[DD-PBE0 on HSE06 geometries] α-Al2O3 (R-3c, #167), C_Al-Cl_O, charge +1, spin 1/2, about C1 symmetry, nucleus: Cl with 3 Al at 2.13 to 2.27 Å and 1 C at 2.39 Å, part of the defect, 2.39 Å from the atom with the most spin (remark: the isotropic part lacks core polarization): Fermi contact term for ³⁵Cl = 64.4 MHz, anisotropic ³⁵Cl hyperfine parameter b (A∥ = a + 2b) = 6.07 MHz
[DD-PBE0 on HSE06 geometries] monoclinic Ga2O3, Cl_O-Li_Ga, charge 0, spin 1/2, on the Ga site with 4 O at a mean 1.84 Å and the O site with 3 Ga at a mean 1.91 Å, about C1 symmetry, nucleus: Cl with 1 Li at 2.27 Å and 2 Ga at 2.33 to 2.35 Å, part of the defect, 3.01 Å from the atom with the most spin (remark: the isotropic part lacks core polarization): Fermi contact term for ³⁵Cl = 1.98 MHz, anisotropic ³⁵Cl hyperfine parameter b (A∥ = a + 2b) = 2.56 MHz
[r2SCAN on HSE06 geometries] 4H-SiC, Be_Si-Cl_C, 4H polytype, charge 0, spin 1/2, on the hexagonal site of C and the quasi-cubic site of Si, about C1 symmetry, nucleus: Cl with 3 Si at 2.21 to 2.50 Å and 1 Be at 2.23 Å, part of the defect, 2.5 Å from the atom with the most spin (remark: the isotropic part lacks core polarization; in a test radical the isotropic part was over 25% off the all-electron value): Fermi contact term for ³⁵Cl = 47.8 MHz, anisotropic ³⁵Cl hyperfine parameter b (A∥ = a + 2b) = 2.02 MHz